## vacant arsenic site near the boundary between the HfO$_2$ overlayer and indium-terminated InAs(001), IF 1, upper cation-terminated (001) InAs face against HfO$_2$, depth 5.0 Å in InAs, NN: 4 In
HSE results
remark: one site in one model
net spin moment (charge state +2): 1 μB
shortest distance across the vacancy, In-In (charge state +2): 4.29 Å
largest Hirshfeld spin of one atom, on In (charge state +2): 0.40 μB

## O vacancy near the interface between monoclinic ZrO$_2$(001) and amorphous SiO$_2$, ZrO$_2$ on top, 5.9 Å from interface 2 on the m-ZrO$_2$ side, 3-fold Zr-coordinated site
HSE results
remark: one site in one model
net spin moment (charge state -1): 1 μB
shortest distance across the vacancy, Zr-Zr (charge state -1): 3.20 Å
largest Hirshfeld spin of one atom, on Zr (charge state -1): 0.37 μB

## a Ga vacancy with added H near the interface of SiO2 on the polar faces of GaN, 3.3 Å into the GaN from interface 1, the Ga face, (0001), of GaN against SiO2
HSE results
remark: one site in one model
net spin moment (charge state 0): 2 μB
length of the H atom's shortest bond, to N (charge state 0): 1.022 Å
intrinsic atomic orbital (IAO) charge of the H atom (charge state 0): 0.30 e
largest Hirshfeld spin of one atom, on N (charge state 0): 0.79 μB

## interstitial H near the interface of nitrided SiO2 on 4H-SiC(11-20), 3.7 Å into the 4H-SiC from interface 1, bonded to 1 C + 1 Si at charge +1, bonded to 3 Si at charge -1
HSE results
remark: one site in one model
net spin moment (charge state 0): 1 μB
length of the H atom's shortest bond, to C (charge state 0): 1.084 Å
intrinsic atomic orbital (IAO) charge of the H atom (charge state 0): 0.12 e
largest Hirshfeld spin of one atom, on Si (charge state 0): 0.29 μB